According to PBEsol+D3, Sn₂CGe (space group I-42d) (remark: doubtful: it includes the strain energy of another functional's geometry) has a ΔH_f of 0.51 eV/atom.
According to LDA, SrSnS₂ (space group Cm) has a ΔH_f of -1.43 eV/atom.
At the r²SCAN level, NiPdAg₂O₄ (space group P2/m) shows a ΔH_f of -0.54 eV/atom.
According to r²SCAN, ScPd₅P (space group P4/mmm) has a ΔH_f of -0.82 eV/atom.
At the HSE06 level, LaRh₂In₂B (space group P4/mmm) shows a ΔH_f of -0.65 eV/atom.
According to HSE06, ZrGaCd₂ (space group I4/mmm) has a ΔH_f of -0.16 eV/atom.
At the GGA-PBEsol level, CuPtSn₈ (space group C222) shows a ΔH_f of -0.18 eV/atom.
According to LAK, Sc₂HfWO (space group P4/mmm) (remark: doubtful: it includes the strain energy of another functional's geometry) has a ΔH_f of -1.07 eV/atom.
At the GGA-PBEsol level, Cu₂SiSe₃ (space group Imm2) shows a ΔH_f of -0.27 eV/atom.
At the rVV10 level, InGaSe₃ (space group Cmc2₁) shows a ΔH_f of -0.51 eV/atom.
According to GGA-PBEsol, In2BP2Sb (space group P3m1) has a ΔH_f of 0.35 eV/atom.
At the SCAN level, LiTaN₂ (space group I-42d) shows a ΔH_f of -1.19 eV/atom.